DFT results

r2SCAN on r2SCAN+rVV10 geometries predicts that a surface Ru atom (bonded to 2 H and 9 Ru; 0.1 Å below the adsorbate-free surface's top heavy atom) beside reacted NH (turned into NH2 (with H from the slab, on Ru)) on Ru(0001), with a full layer of H in fcc hollows (coverage 0.99 per nm²) (remark: other products may be lower) has a Bader charge of Ru (ground state) of 0.15 e and a Bader charge of Ru (with the core hole, counting its charge) of -0.16 e.
r2SCAN on r2SCAN+rVV10 geometries gives a Ru atom (in C12H13Ru; bonded to 7 C, and to 2 Al and Ru of the surface) of reacted (benzene)(1,3-cyclohexadiene)ruthenium (split into C12H13Ru (on Al and Ru) and H (on Ru)) on clean RuAl(110) (surface coverage 1.00 nm⁻²) (remark: other products may be lower) a Bader charge of Ru (ground state) of 0.01 e, a Bader charge of Ru (with the core hole, counting its charge) of -0.23 e and an adsorbate's gain of Bader electrons with the core hole (which overstates the charge transfer) of 0.92.